Q: What does r2SCAN meta-GGA give for epsilon1-Cu<sub>3</sub>Ge (Pmmn) (+2.4% [010] uniaxial strain, lateral dimensions fixed)?
A: The mean nearest-neighbor separation is 2.579 Å, the shortest Ge nearest-neighbour distance is 2.576 Å and the longest Ge–X distance (X = first-shell neighbor) is 2.691 Å.

Task: estimate the PET-OMat-S (machine-learned potential) result for Mn<sub>3</sub>STe<sub>2</sub> (Imm2) (remark: not the ground state).
Answer: mean atomic volume 28.4 Å³/atom

Task: estimate the optPBE-vdW result for Au<sub>2</sub>Al<sub>3</sub>Zn (Pn-3m).
Answer: mean atomic volume 18.9 Å³/atom

Q: What does HSE03 give for Cu<sub>8</sub>In<sub>3</sub>Sn (R3m)?
A: The mean atomic volume is 15.3 Å³/atom.